Calculated properties

r2SCAN meta-GGA gives Heusler Pd$_{2}$MnGe(100) surface (Fm-3m, #225) (terminated by a half layer of Pd, with MnGe beneath) a vertical relaxation of surface palladium (negative towards the centre of the slab) of -0.27 angstrom.
r2SCAN+U predicts that Ba1 O9 V4(100) surface (P2/c, #13) (terminated by a half layer of Ba, with O beneath) has a surface formation energy of 0.5 J m⁻².
r2SCAN+rVV10 with HSE06 band edges gives a $\mathrm{F_{Te}}$ center in m-gallium telluride (4i site at (0.04, 0, 0.33)) a (+/-) charge transition level above the VBM of 0.62 eV, a (+/-) charge transition level below the CBM of 1.06 eV, a (-/3-) charge transition level above the VBM of 1.50 eV and a (-/3-) charge transition level below the CBM of 0.18 eV.
r2SCAN meta-GGA predicts that Heusler Co$_{2}$MnSi(110) surface (Co$_{2}$MnSi-terminated, with Co$_{2}$MnSi beneath) has a magnetic moment within the atomic spheres of the uppermost Co atoms of 1.34 Bohr magnetons and a magnetic moment within the atomic spheres of the uppermost Mn atoms of 3.61 Bohr magnetons.